DFT results

| Compound | Space group | Functional | N(E) within ~0.2 eV of EF [states/eV per atom] |
|---|---|---|---|
| Au₂Br₃Cl | Pm | HSE06+D3(BJ) | 0.559 |
| GaB₄As₃Sb₂ | R3m | DFT-PBEsol | 0.215 |